Q: What does r2SCAN+rVV10 give for Ag2SnTe2Se (#36)?
A: The enthalpy of formation is -0.15 eV/atom.

Task: estimate the DFT (r2SCAN) result for LaTh4N5 (#87).
Answer: magnetization M 0.00 μ_B/atom